Formula  Space group  System  Theory  Remark  Result
monoclinic HfO2  P21/c  Mg on Hf's site next to a vacancy of O, on the O site with 3 Hf neighbours at a mean 2.08 Å, net spin 1 μB at charge +1 and 0 μB at charge 0  DD-r2SCAN  one charge is never the lowest (negative U)  mass-weighted displacement ΔQ between the charge states (+1/0) 3.36 amu^½ Å; largest displacement of an atom between the charge states (+1/0) 0.25 Å
Zr_Si defect 1.4 Å beneath the Si-terminated MnP-type RhSi(011) surface  -  lattice constants ordered b < a < c  rev-vdW-DF2  this method missed its lab check on pure metals; a whole plane shifted sideways, so it may depend on the slab's size  substitution energy (Zr taken from solid Zr, Si returned to solid Si) 1.17 eV
zinc-blende gallium phosphide  -  Ga antisite on the P site (GaP), charge -1, spin 1/2, about Cs symmetry, nucleus: Ga with 4 P at 2.36 Å, 6.01 Å from the atom with the most spin, mean of 2 alike  PBEsol on HSE06 geometries  -  net spin on the atom (in its Voronoi cell) 0.018 electrons
OH-terminated α-cristobalite SiO2(101) with 4.9 single Si-OH groups per nm²  -  band of the O-H stretch of weakly hydrogen-bonded OH bonded to Si (one mode per cell) at the reacting site before the step O-Ru(C5H5)(CO)2* + H2O → O-Ru(OH)(CO)2* + CpH (earlier: RuCpEt(CO)2 binds at O-H and loses Et as C2H6), 1.6 nm² supercell  r2SCAN+rVV10  such values missed their lab check in r2SCAN+rVV10  harmonic wavenumber 3824 cm-1; harmonic wavenumber with D in place of H 2784 cm-1
interstitial O near the interface of amorphous ZrO2 on amorphous Al2O3  -  2.7 Å into the amorphous ZrO2 from interface 1, bonded to 1 Al + 1 O at charge +2, bonded to 3 Al at charge -2  HSE06  one site in one model; includes a wider rearrangement of the stack; the defect moves or rebonds away from this site; not converged with the cell's size; its depth differs with its charge; this method missed its lab check  effective correlation energy U (charge 0) 1.08 eV; effective correlation energy U (charge -1) -0.72 eV
rhombohedral PZT 50/50  R3m  substitutional Cr on the Pb site (CrPb), site 3a, first coordination shell 9 × O, average site–O distance 2.77 Å  HSE06  -  distance from the Cr atom to its nearest neighbour, O (charge -1) 2.00 Å; displacement of the Cr atom from the lattice site (charge -1) 1.32 Å; distance from the Cr atom to its nearest neighbour, O (charge -2) 2.07 Å; displacement of the Cr atom from the lattice site (charge -2) 0.70 Å
oxidative-addition intermediate for Mo(C6H6)(CO)2(g) + CH4(g) → MoH(C6H6)(CH3)(CO)2(g)  -  spin singlet, new bonds made and old ones not yet broken, off-path  r2SCAN-D4//ωB97X-D3(BJ)  not checked against measurements  enthalpy at 298 K relative to the separated reactants -43.7 kJ/mol
dissociation of adsorbed SiH4 into SiH3* and H* on Si-terminated WSi2(112) (tetragonal phase) bearing 4.8 CH3 per nm²  -  1.24 nm² surface supercell  rev-vdW-DF2  this method missed its lab check on clean surfaces' barriers; the saddle is mainly another motion than the bond's breaking  activation barrier from the adsorbed reactant 0.76 eV; reverse activation barrier from the separately adsorbed products 1.05 eV; energy of the transition state relative to the gas-phase reactant 0.58 eV
HfZrO4  Pc  Al on Hf's site next to C on O's site, polar orthorhombic phase, Hf and Zr in alternate (001) planes, charge 0, at a 3-fold site of O, C1 symmetry, atom: the defect's C, with 1 O, 1 Al and 1 Zr as neighbours  r2SCAN  -  on-site force constant (stiffest axis, with all other atoms held) 25.4 eV/Å²; on-site force constant (middle axis, with all other atoms held) 15.3 eV/Å²; on-site force constant (softest axis, with all other atoms held) 6.26 eV/Å²
amorphous indium zinc oxide with an atomic In:Zn ratio of 1:5  -  O atom (of a hydroxyl; neighbours Zn at 2.01 Å (which has 4 O), Zn at 2.14 Å (4 O), In at 2.49 Å (6 O); H at 0.976 Å; 0.98 Å from the defect) at interstitial H (charge +1; as a hydroxyl; nearest metals Zn at 2.4 Å, Zn at 2.4 Å, Zn at 2.6 Å, Zn at 2.6 Å and In at 2.7 Å)  r2SCAN with a full core hole  such values missed their lab check; a learned potential made the glass  shift of the onset of the O K-edge absorption (relative to the same atom without the defect) 1.84 eV; shift of the centroid of the O K-edge absorption (relative to the same atom without the defect) 0.84 eV
hydroxylated α-Al2O3(0001), with 15.3 bridging OH per nm²  -  ordered monolayer of the aminosilane C15H35NOSi (O-H* + R-SiMe2(NMe2) → O-SiMe2R* + HNMe2, R = 11-hydroxyundecyl), 3.41 molecules per nm², 2 per cell  r2SCAN+rVV10 on rev-vdW-DF2 geometries  this kind of calculation missed its lab check; such changes were mostly too negative  change in work function on coating (the step in the vacuum level, with no band bending) 0.15 eV
wurtzite AlN  P63mc  Sc on Al's site next to a vacancy of N, charge -2, spin 1/2, about C1 symmetry, nucleus: N with 4 Al at 1.85 to 1.98 Å, 3.55 Å from the atom with the most spin  HSE06  -  principal ¹⁴N hyperfine value (smallest in size) 20.8 MHz; principal ¹⁴N hyperfine value (middle in size) 21.0 MHz; principal ¹⁴N hyperfine value (largest in size) 27.1 MHz; core-polarization part of the isotropic ¹⁴N hyperfine coupling -1.62 MHz
8-formula-unit anatase TiO2 cell containing 2 Er_Ti and 1 oxygen vacancy (V_O)  -  energetically preferred among sampled configurations, mechanically free, P1 structure  PBEsol  not checked against measurements; the anatase cell is probably only metastable; 4f levels left out  share of O in the valence band edge 0.91; share of Ti in the valence band edge 0.06; share of Ti in the conduction band edge 0.94; share of O in the conduction band edge 0.05
borosilicate glass (4 B : 15 Si) with a single Ag interstitial  -  mean over the most stable site of each cell  DD-PBE0 on r2SCAN geometries  not checked against measurements; the glass is a bond-switching model  transition level above valence band (+1/0) 6.81 eV; transition level above valence band (0/-1) 8.55 eV
amorphous indium gallium oxide with an atomic In:Ga ratio of 1:5  -  Ga atom (bonded to 4 O at 1.80 to 1.94 Å) (the higher in coupling of 2 such), quenched sample no. 5, free of defects  r2SCAN  such values missed their lab check; a learned potential made the glass  quadrupole coupling C_Q of ⁷¹Ga 22.7 MHz; field-gradient asymmetry η 0.16
5-fold site on the GaF3(01-12) surface  -  ligand transfer F* + HI → I* + HF, which hands I to a top Ga atom (originally bonded to 5 F), surface unit cell of 2.01 nm²  HSE06-D3(BJ)//r2SCAN+rVV10  not checked against measurements; the product has a lower form  reaction energy (from the separated reactants to the separated products) 0.43 eV; desorption energy of the gaseous product 0.59 eV
a-In–Ga–Zn–O with cation ratio In:Ga:Zn = 1:4:1  -  Ga atom (bonded to 5 O; 3.19 Å from the defect) at an O vacancy holding one H (charge -1; as H on metal; the missing O was bonded to 1 In, 1 Ga and 1 Zn; nearest metals Zn at 2.2 Å, Ga at 2.2 Å, In at 2.5 Å, Ga at 2.8 Å and Zn at 3.1 Å)  r2SCAN  not checked against measurements; a learned potential made the glass; it may ionize in a larger cell; metals trap two of the electrons, and in HSE06 such forms are almost never as stable as charge +1; without the cell's charged background, about 0.2 eV higher per unit of positive charge; with the core hole its sign may differ  initial-state Ga 1s binding-energy shift (relative to its element's mean in the defect-free film) -0.10 eV; initial-state Ga 1s binding-energy shift (relative to the same atom without the defect) -0.02 eV
cubic scandium oxide  Ia-3  Mo at an interstitial site (Mo_{i}), Δμi = 0 for all elements, relative to the elemental phases  r2SCAN with HSE06 band edges  a lower state may be missing; an unsure finite-size correction; not checked against measurements  formation energy with Fermi level in mid gap 3.75 eV; most stable charge with Fermi level in mid gap 3 e
GeCl3(CF3COCHCOCF3) + e⁻ → GeCl3 + [CF3COCHCOCF3]⁺ (rearranged) + 2 e⁻, gas phase  -  hfac: hexafluoroacetylacetonato  PBE0-D3(BJ)//ωB97X-D3(BJ)  not checked against measurements  thermochemical threshold energy at 0 K 12.84 eV
gaseous HfCl4(py)  -  name: tetrachloro(pyridine)hafnium  G0W0@ωB97X-D3(BJ)//ωB97X-D3(BJ)  not checked against measurements  binding energy of occupied level 13 (counted from the highest, with levels of like energy grouped) 14.1 eV; binding energy of occupied level 14 (counted from the highest, with levels of like energy grouped) 15.0 eV; binding energy of occupied level 15 (counted from the highest, with levels of like energy grouped) 15.6 eV; binding energy of occupied level 16 (counted from the highest, with levels of like energy grouped) 16.0 eV; binding energy of occupied level 17 (counted from the highest, with levels of like energy grouped) 17.2 eV; binding energy of occupied level 18 (counted from the highest, with levels of like energy grouped) 17.3 eV
hexagonal indium phosphide  P6_3mc  hexagonal wurtzite, shear plane (10-10), shear direction [-12-10], cell otherwise free to deform  HSE06 on r2SCAN geometries  the same calculation in r2SCAN missed its lab check  ideal shear strength (estimated at r2SCAN's peak strain) 6.31 GPa
bare wurtzite ZnO(10-10)  -  ordered monolayer of the phosphonic acid C6H7O3P (R-PO(OH)2 → RPO3H* + H*, R = phenyl, H* on a surface anion), 3.98 molecules per nm², 2 per cell  rev-vdW-DF2  not checked against measurements; protons moved, so the layer isn't quite the equation's product  reaction energy per molecule (from the uncoated surface and the gas, negative if favourable) -3.20 eV; reaction energy per area (from the uncoated surface and the gas, negative if favourable) -12.7 eV/nm²
baddeleyite (zirconia)  -  Ti–Mg defect pair (TiZr–MgZr), spin-1/2 center with charge -1 and roughly C1 symmetry  HSE06  this charge is never the stable one  net spin on all the Mg atoms 0.00 electrons; net spin on all the O atoms 1.03 electrons; net spin on all the Ti atoms 0.00 electrons; net spin on all the Zr atoms -0.03 electrons
cyclo[CCHCHCHCHCH]* → CHCHCHCHCCH* on Cu(111)  -  -  r2SCAN+rVV10//rev-vdW-DF2  not checked against measurements  reaction energy (each species adsorbed separately) 1.33 eV